Calculated properties

At the LAK on r2SCAN geometries level, an H atom (neighbours Zn at 1.65 Å (which has 3 O); nearest O at 2.73 and 2.78 Å) at an O vacancy holding one H (charge 0; as H on metal; the missing O was bonded to 2 In and 2 Zn; nearest metals Zn at 2.0 Å, In at 2.1 Å, In at 2.4 Å, Zn at 3.0 Å and Zn at 3.1 Å) in a-In-Zn-O (cation ratio In:Zn = 1:3) (remark: not checked against measurements; a learned potential made the glass; this form is never the stable one in HSE06) shows an isotropic ¹H hyperfine coupling of 100 MHz, a principal ¹H hyperfine value (smallest in size) of 97.0 MHz, a principal ¹H hyperfine value (middle in size) of 97.0 MHz and a principal ¹H hyperfine value (largest in size) of 106 MHz.
At the LAK on r2SCAN geometries level, an H atom (neighbours Ga at 1.65 Å (which has 3 O), Ga at 1.97 Å (4 O); nearest O at 2.53 and 2.53 Å) at an O vacancy holding one H (charge 0; as H on metal; the missing O was bonded to 2 Ga and 1 Zn; nearest metals Ga at 1.8 Å, Zn at 2.0 Å, Ga at 2.2 Å, Ga at 2.6 Å and Ga at 2.8 Å) in a-Ga-Zn-O (cation ratio Ga:Zn = 5:1) (remark: not checked against measurements; a learned potential made the glass; this form is never the stable one in HSE06) shows an isotropic ¹H hyperfine coupling of 110 MHz, a principal ¹H hyperfine value (smallest in size) of 105 MHz, a principal ¹H hyperfine value (middle in size) of 108 MHz and a principal ¹H hyperfine value (largest in size) of 117 MHz.
According to LAK on r2SCAN geometries, an H atom (neighbours Zn at 1.68 Å (which has 3 O), Zn at 1.83 Å (4 O); nearest O at 2.45 and 2.61 Å) at interstitial H (charge 0; as H on metal; nearest metals Zn at 1.7 Å, Zn at 1.8 Å, Zn at 3.0 Å, Zn at 3.1 Å and Zn at 3.3 Å) in amorphous Ga-Zn oxide (Ga:Zn = 1:5) (remark: a learned potential made the glass; this form is never the stable one in HSE06) has an isotropic ¹H hyperfine coupling of 470 MHz, a principal ¹H hyperfine value (smallest in size) of 468 MHz, a principal ¹H hyperfine value (middle in size) of 470 MHz and a principal ¹H hyperfine value (largest in size) of 471 MHz.
According to LAK on r2SCAN geometries, an H atom (neighbours Zn at 1.67 Å (which has 2 O), Zn at 1.75 Å (4 O); nearest O at 2.66 and 2.82 Å; H at 1.80 Å) at an O vacancy holding two H (charge +1; as two H on metals; the missing O was bonded to 1 Ga and 2 Zn; nearest metals Zn at 1.7 Å, Zn at 2.6 Å, Ga at 3.5 Å, Zn at 3.5 Å and Zn at 3.5 Å) in amorphous InGaZnO4 (a-InGaZnO4) (remark: a learned potential made the glass; this form is never the stable one in HSE06) has an isotropic ¹H hyperfine coupling of 477 MHz, a principal ¹H hyperfine value (smallest in size) of 472 MHz, a principal ¹H hyperfine value (middle in size) of 475 MHz and a principal ¹H hyperfine value (largest in size) of 483 MHz.
According to r²SCAN, an H atom (neighbours Ga at 1.59 Å (which has 3 O), In at 1.97 Å (5 O); nearest O at 2.64 and 2.69 Å) at an O vacancy holding one H (charge 0; as H on metal; the missing O was bonded to 1 In and 2 Ga; nearest metals Ga at 1.9 Å, In at 2.1 Å, Ga at 2.6 Å, Zn at 2.7 Å and In at 3.3 Å) in amorphous InGaZnO_x (In/Ga/Zn molar ratio 1/2/1) (remark: not checked against measurements; a learned potential made the glass; this form is never the stable one in HSE06) has an isotropic ¹H hyperfine coupling of 9.5 MHz, a principal ¹H hyperfine value (smallest in size) of 6.8 MHz, a principal ¹H hyperfine value (middle in size) of 7.8 MHz and a principal ¹H hyperfine value (largest in size) of 13.8 MHz.
According to LAK on r2SCAN geometries, an H atom (neighbours Zn at 1.75 Å (which has 3 O), In at 1.96 Å (3 O); nearest O at 2.61 and 2.67 Å) at an O vacancy holding one H (charge 0; as H on metal; the missing O was bonded to 2 In and 1 Zn; nearest metals In at 1.8 Å, Zn at 2.0 Å, In at 2.2 Å, In at 3.5 Å and Ga at 3.5 Å) in amorphous InGaZnO_x (In/Ga/Zn molar ratio 4/2/3) (remark: not checked against measurements; a learned potential made the glass; it may ionize in a larger cell; this form is never the stable one in HSE06) has an isotropic ¹H hyperfine coupling of 355 MHz, a principal ¹H hyperfine value (smallest in size) of 352 MHz, a principal ¹H hyperfine value (middle in size) of 353 MHz and a principal ¹H hyperfine value (largest in size) of 360 MHz.
According to r²SCAN, an H atom (neighbours Zn at 1.90 Å (which has 4 O), In at 2.08 Å (5 O), In at 2.44 Å (5 O); nearest O at 2.27 and 2.30 Å) with the most spin in its sphere at interstitial H (charge 0; as H on metal; nearest metals Zn at 1.9 Å, In at 2.1 Å, In at 2.4 Å, Zn at 2.8 Å and In at 3.3 Å) in amorphous InGaZnO_x (In/Ga/Zn molar ratio 3/1/2) (remark: a learned potential made the glass; the structure isn't a minimum in HSE06; this form is never the stable one in HSE06) has an isotropic ¹H hyperfine coupling of 767 MHz, a principal ¹H hyperfine value (smallest in size) of 763 MHz, a principal ¹H hyperfine value (middle in size) of 767 MHz and a principal ¹H hyperfine value (largest in size) of 770 MHz.
At the r²SCAN level, an H atom (neighbours Zn at 1.77 Å (which has 4 O), Zn at 1.81 Å (5 O), Zn at 1.94 Å (4 O); nearest O at 2.25 and 2.30 Å) with the most spin in its sphere at interstitial H (charge 0; as H on metal; nearest metals Zn at 1.8 Å, Zn at 1.8 Å, Zn at 1.9 Å, Zn at 2.8 Å and In at 3.2 Å) in amorphous In-Zn oxide (In:Zn = 1:2) (remark: a learned potential made the glass; this form is never the stable one in HSE06) shows an isotropic ¹H hyperfine coupling of 735 MHz, a principal ¹H hyperfine value (smallest in size) of 733 MHz, a principal ¹H hyperfine value (middle in size) of 735 MHz and a principal ¹H hyperfine value (largest in size) of 736 MHz.
At the r²SCAN level, an H atom (neighbours Zn at 1.62 Å (which has 3 O), Zn at 1.89 Å (3 O), Zn at 2.24 Å (4 O); nearest O at 2.62 and 2.66 Å) at an O vacancy holding one H (charge 0; as H on metal; the missing O was bonded to 1 Ga and 3 Zn; nearest metals Zn at 1.7 Å, Zn at 1.9 Å, Zn at 2.3 Å, Ga at 2.7 Å and Zn at 3.3 Å) in a-Ga-Zn-O (cation ratio Ga:Zn = 1:2) (remark: not checked against measurements; a learned potential made the glass; this form is never the stable one in HSE06) shows an isotropic ¹H hyperfine coupling of 25.1 MHz, a principal ¹H hyperfine value (smallest in size) of 23.2 MHz, a principal ¹H hyperfine value (middle in size) of 23.9 MHz and a principal ¹H hyperfine value (largest in size) of 28.2 MHz.
According to r²SCAN, an H atom (neighbours Ga at 1.68 Å (which has 4 O), In at 2.00 Å (5 O); nearest O at 2.52 and 2.54 Å; H at 2.20 Å) at an O vacancy holding two H (charge +1; as two H on metals; the missing O was bonded to 1 In and 3 Ga; nearest metals Ga at 2.1 Å, Ga at 2.3 Å, In at 2.3 Å, Ga at 2.9 Å and In at 3.6 Å) in amorphous In-Ga oxide (In:Ga = 1:5) (remark: a learned potential made the glass; the structure isn't a minimum in HSE06; this form is never the stable one in HSE06) has an isotropic ¹H hyperfine coupling of 74.6 MHz, a principal ¹H hyperfine value (smallest in size) of 69.6 MHz, a principal ¹H hyperfine value (middle in size) of 72.2 MHz and a principal ¹H hyperfine value (largest in size) of 82.1 MHz.
At the HSE06 on r2SCAN geometries level, an H atom (neighbours Zn at 1.72 Å (which has 4 O), In at 1.85 Å (4 O); nearest O at 2.42 and 2.56 Å) at interstitial H (charge 0; as H on metal; nearest metals Zn at 1.7 Å, In at 1.8 Å, Zn at 2.7 Å, Ga at 3.3 Å and In at 3.4 Å) in amorphous In-Ga-Zn oxide (In:Ga:Zn = 1:1:2) (remark: a learned potential made the glass; the structure isn't a minimum in HSE06; this form is never the stable one in HSE06) shows an isotropic ¹H hyperfine coupling of 341 MHz, a principal ¹H hyperfine value (smallest in size) of 338 MHz, a principal ¹H hyperfine value (middle in size) of 341 MHz and a principal ¹H hyperfine value (largest in size) of 343 MHz.
At the HSE06 on r2SCAN geometries level, an H atom (neighbours Zn at 1.75 Å (which has 4 O), Ga at 2.19 Å (4 O); nearest O at 2.02 and 2.40 Å) at interstitial H (charge 0; as H on metal; nearest metals Zn at 1.8 Å, Ga at 2.2 Å, In at 2.5 Å, Ga at 3.2 Å and Ga at 3.4 Å) in amorphous InGaZnO_x (In/Ga/Zn molar ratio 2/3/1) (remark: a learned potential made the glass; the structure isn't a minimum in HSE06; this form is never the stable one in HSE06) shows an isotropic ¹H hyperfine coupling of 787 MHz, a principal ¹H hyperfine value (smallest in size) of 785 MHz, a principal ¹H hyperfine value (middle in size) of 787 MHz and a principal ¹H hyperfine value (largest in size) of 790 MHz.
According to r²SCAN, an H atom (no metal; nearest O at 2.28 and 2.31 Å) with the most spin in its sphere at interstitial H (charge 0; as unbonded H; nearest metals Ga at 2.4 Å, Ga at 2.4 Å, Ga at 2.5 Å, Ga at 2.7 Å and Ga at 3.0 Å) in amorphous Ga2O3 (a-Ga2O3) (remark: a learned potential made the glass; this form is never the stable one in HSE06) has an isotropic ¹H hyperfine coupling of 1308 MHz, a principal ¹H hyperfine value (smallest in size) of 1301 MHz, a principal ¹H hyperfine value (middle in size) of 1310 MHz and a principal ¹H hyperfine value (largest in size) of 1313 MHz.
At the LAK on r2SCAN geometries level, an H atom (neighbours Zn at 1.86 Å (which has 3 O), In at 1.93 Å (5 O), In at 2.23 Å (5 O); nearest O at 2.35 and 2.56 Å) at an O vacancy holding one H (charge 0; as H on metal; the missing O was bonded to 2 In and 2 Zn; nearest metals Zn at 1.9 Å, In at 2.1 Å, In at 2.3 Å, Zn at 2.4 Å and Ga at 2.7 Å) in amorphous InGaZnO_x (In/Ga/Zn molar ratio 2/1/2) (remark: not checked against measurements; a learned potential made the glass; it may ionize in a larger cell; this form is never the stable one in HSE06) shows an isotropic ¹H hyperfine coupling of -4 MHz, a principal ¹H hyperfine value (smallest in size) of -1.2 MHz, a principal ¹H hyperfine value (middle in size) of -5.1 MHz and a principal ¹H hyperfine value (largest in size) of -5.8 MHz.
At the HSE06 on r2SCAN geometries level, an H atom (neighbours Zn at 1.59 Å (which has 3 O), Zn at 1.73 Å (4 O), Ga at 2.13 Å (3 O); nearest O at 2.43 and 2.59 Å) at an O vacancy holding one H (charge 0; as H on metal; the missing O was bonded to 1 Ga and 2 Zn; nearest metals Ga at 1.7 Å, Zn at 1.8 Å, Zn at 2.2 Å, Zn at 2.6 Å and Ga at 3.2 Å) in amorphous InGaZnO_x (In/Ga/Zn molar ratio 1/3/6) (remark: not checked against measurements; a learned potential made the glass; this form is never the stable one in HSE06) shows an isotropic ¹H hyperfine coupling of 204 MHz, a principal ¹H hyperfine value (smallest in size) of 199 MHz, a principal ¹H hyperfine value (middle in size) of 201 MHz and a principal ¹H hyperfine value (largest in size) of 210 MHz.
According to r²SCAN, an H atom (neighbours Ga at 1.62 Å (which has 3 O), Ga at 1.81 Å (4 O); nearest O at 2.55 and 2.64 Å; H at 2.25 Å) at an O vacancy holding two H (charge +1; as two H on metals; the missing O was bonded to 3 Ga and 1 Zn; nearest metals Ga at 1.8 Å, Ga at 2.0 Å, Ga at 2.4 Å, Zn at 2.5 Å and Ga at 3.5 Å) in amorphous InGaZnO_x (In/Ga/Zn molar ratio 1/4/1) (remark: a learned potential made the glass; the structure isn't a minimum in HSE06; this form is never the stable one in HSE06) has an isotropic ¹H hyperfine coupling of 27.4 MHz, a principal ¹H hyperfine value (smallest in size) of 22.9 MHz, a principal ¹H hyperfine value (middle in size) of 23.8 MHz and a principal ¹H hyperfine value (largest in size) of 35.3 MHz.